Formula	System	Method	Remark	Result
zinc-blende GaAs	B replacing Ga complexed with an As antisite on the Ga site, charge +1, spin 1/2, about Cs symmetry, nucleus: As with 1 As at 2.49 Å and 3 Ga at 2.49 Å, 4.15 Å from the atom with the most spin, mean of 2 alike	r2SCAN on HSE06 geometries	the isotropic part lacks core polarization; in a test radical the isotropic part was over 25% off the all-electron value	⁷⁵As isotropic hyperfine coupling constant a_iso 34.9 MHz; ⁷⁵As anisotropic hyperfine constant b (A∥ = a + 2b) 27.3 MHz
amorphous multicomponent oxide with In, Ga and Zn cations in a mole ratio of 2:1:3	O atom (bonded to 2 In and 1 Zn; to 3 In and 1 Zn without the defect; 1.62 Å from the defect) at interstitial H (charge -1; as a hydroxyl; nearest metals Zn at 2.6 Å, Zn at 2.6 Å, In at 2.6 Å, In at 2.8 Å and In at 2.8 Å)	LAK on r2SCAN geometries	such values missed their lab check; a learned potential made the glass; it may ionize in a larger cell; metals trap two of the electrons, and in HSE06 such forms are almost never as stable as charge +1; includes a lasting rearrangement of the glass	nuclear quadrupole coupling constant C_Q of ¹⁷O 3.25 MHz
alpha-quartz GeO2	Be replacing Ge	HSE06 hybrid DFT	not converged with the cell's size; the host's gap may be too narrow	triple donor level (3+/2+) above Ev 0.76 eV; triple donor level (3+/2+) below Ec 4.82 eV; transition level (2+/−) above Ev 2.11 eV; transition level (2+/−) below Ec 3.47 eV
In2O3 in the amorphous phase	O atom (bonded to 4 In at 2.10 to 2.26 Å), quenched sample no. 5, free of defects	r2SCAN with semicore states	such values missed their lab check; a learned potential made the glass	nuclear quadrupole coupling constant C_Q of ¹⁷O -1.20 MHz